Calculated properties

Crystal; System; Functional; Remark; Transition-state destabilisation relative to the clean surface, both energies referenced to the gas (positive = less stable) [eV]
reaction Mo(CH2CHCH2)Cp(CO)2* → MoCp(CO)2* + CH2CHCH2* on Mo(321) precovered with 1.8 CH2CHCH2 per nm²; periodic surface cell of 1.67 square nanometres; r2SCAN+rVV10//rev-vdW-DF2; "the same calculation in rev-vdW-DF2 missed its lab check on clean surfaces' barriers; the barrier may be far too high, as the path may not begin at the reactant's lowest pose; the layer rearranges into a higher form than its reference, and a lower one may exist; the search may have missed a lower arrangement of the layer; the clean surface was searched harder than the layer; the saddle is mainly another motion than the bond's breaking; the clean surface's value is doubtful; it binds differently on the clean surface"; 0.94
reaction Rh(C2H4)2(acac)* → Rh(CH3C(O)CHC(CH2)O)(C2H4)2* + H* on Rh(211) precovered with 11.2 H per nm²; 1.78 nm² cell, acac: acetylacetonate; r2SCAN+rVV10//rev-vdW-DF2; "the same calculation in rev-vdW-DF2 missed its lab check on clean surfaces' barriers; the slab's lower magnetic state isn't used; it binds differently on the clean surface"; 0.68
the reaction (CH3)2NNH2* → N(CH3)2* + NH2* on Ru(0001) precovered with 1.3 hfac per nm²; 1.59 nm² cell, hfac: hexafluoroacetylacetonate; r2SCAN+rVV10//rev-vdW-DF2; "the same calculation in rev-vdW-DF2 missed its lab check on clean surfaces' barriers; the clean surface's cell may differ in width"; -0.41
HCOOH(ad) → CHOH(ad) + O(ad) on EtCp/Ir(111) (EtCp precoverage 1.2 × 10¹⁴ cm⁻²); periodic surface cell of 1.61 square nanometres; RPBE//rev-vdW-DF2; the clean surface's cell may differ in width; 0.03